Calculated properties

Bi₂CSe [Cm] / SevenNet-l3i5 (machine-learned potential) (remark: doubtful: this method may have relaxed the cell to another structure than the given one) / wavenumber of the lowest-lying optical phonon at the Brillouin zone centre (negative if imaginary) 56.93 cm⁻¹